Q: What does HSE06 on r2SCAN geometries give for a Zn atom (neighbours O at 1.89, 1.94 and 2.07 Å; H at 1.71 Å; nearest metal Ga at 2.66 Å; 1.71 Å from the defect) at interstitial H (charge -1; as H on metal; nearest metals Zn at 1.7 Å, In at 1.8 Å, Zn at 2.9 Å, Ga at 3.2 Å and In at 3.4 Å) in a-InGaZnO4 obtained at a quenching rate of 270 K ps⁻¹ (remark: such values missed their lab check; a learned potential made the glass; usually not the lowest form at this charge; includes a lasting rearrangement of the glass)?
A: The quadrupole coupling C_Q of ⁶⁷Zn is -23.1 MHz and the field-gradient asymmetry η is 0.39.